NbIrSn [F-43m] / mBJ / m_h* (harmonic average over directions): 0.396 m_0
Mg2GeSiP4 [I-4] / r²SCAN / ρ: 2.644 g/cc / mean nearest-neighbour (NN) spacing: 2.335 Å / a-axis lattice constant: 5.744 Å / lattice parameter c: 10.40 Å / mean separation ⟨d⟩ between magnesium and its 4 closest neighbors: 2.542 Å
LaRu2Ge2 [I4/mmm] / r2SCAN+SOC / density of states within about 0.2 eV of the Fermi energy: 0.410 states/eV per atom
NaIn3P2Te2 [P-4m2] / PBEsol (remark: doubtful: the gap is so narrow that the bands may be inverted) / electron effective mass: 0.08 m_0
Zn2F3I [Cm] / r2SCAN+D3(BJ) / calculated E_g: 3.53 eV
Na2LiAu3C6 [R32] / HSE06 / electron effective mass: 0.33 m_0
MgZn3Se4 [R3m] / PBEsol / lowest zone-centre optic mode frequency (negative when imaginary): 37.66 cm^-1
Cu2AlGaSe2Te2 [C2] / HSEsol+SOC / bulk modulus B: 64 GPa
La2NCl [R-3m] / HSE06 / atomic volume: 21.8 A^3/atom
KCaI2Br [P1], +3% equibiaxial strain in (001) / r²SCAN / strain energy: 5.655 meV per atom / average in-plane normal stress (+ tensile, − compressive): 0.717 GPa
GeSi2 [Imma] / HSE06 / calculated E_g: 1.05 eV
Mg2CdHgSe4 [I-4] / r²SCAN / atomic volume: 27.7 A^3/atom
Y6AgAu3In2 [I4mm] / optB86b-vdW (remark: doubtful: it includes the strain energy of another functional's geometry) / E_mix (ref. Y3Ag2In and Y3Au2In, both P4/mmm): -2.299 meV per atom
Rh3Cu2In [P4/mmm] / HSE06 / density of states within about 0.2 eV of the Fermi energy: 0.473 states/eV per atom / spin polarisation near the Fermi level: -58.39 % / highest spin magnetic moment among all atomic sites: 1.193 μ_B
Hf2SiGe [Pmn21] / HSE06 / E_f: -0.79 eV per atom
TaNbW2Mo8 [P-1] / r²SCAN / E_f: -0.08 eV per atom
Ti3WIr2 [P4/mmm] / MACE-MPA-0 (machine-learned potential) (remark: without LO-TO splitting) / highest phonon wavenumber at q = 0 (without LO–TO splitting): 269 cm^-1
In4NP3 [Pmm2] / optB88-vdW / atomic volume: 23.9 A^3/atom
CdIn2SiO6 [R-3] / LDA (remark: doubtful: it includes the strain energy of another functional's geometry) / E_f: -2.02 eV per atom
TaMo [C2/m] / r²SCAN / electron-phonon coupling constant λ: 0.312 / electron mean free path at 300 K: 11.67 nm
BaRaTe6 [P-4] / r²SCAN / atomic volume: 37.2 A^3/atom
MgZnTiSnO6 [R3] / RPA@r2SCAN / E_mix (ref. Zn2TiSnO6 and Mg2TiSnO6, both R3): -6.885 meV per atom
SrAgBi [I41md] / r²SCAN / density of states within about 0.2 eV of the Fermi energy: 0.181 states/eV per atom
hexagonal Mn3Ge, +2.4% equibiaxial strain in (0001) / PET-OMat-S (machine-learned potential) / strain energy: 4.932 meV per atom / average in-plane normal stress (+ tensile, − compressive): 2.548 GPa